Computed values

With SevenNet-0 (machine-learned potential), we obtain for In2GaP2As [P3m1] an E_form of -0.25 eV atom⁻¹.